First-principles data

- Ta on the Ni site at the Σ3 (112)[1-10] symmetric tilt grain boundary of CsCl-type NiAl, solute coverage of 2.49 nm⁻²: r²SCAN shortest Ta–Al interatomic distance 2.53 Å, shortest Ta–Ni interatomic distance 2.73 Å, Bader charge of the Ta solute -1.07 e, grain boundary expansion relative to the clean boundary, measured along the boundary normal 0.17 Å
- body-centered cubic Nb, C_i diffusion, path: the lowest for long-range travel: r²SCAN (remark: an unconfirmed saddle; the same calculation in PBEsol missed its lab check) lowest principal component of the activation elastic dipole tensor, transition state minus the orientation average of the ground state (positive if the crystal expands) -4.6 eV, intermediate principal component of the activation elastic dipole, saddle point minus orientation-averaged ground state (positive if it expands the crystal) 3.7 eV, highest principal value of the activation elastic dipole tensor (saddle point minus orientation-averaged ground state, positive for expansion) 3.7 eV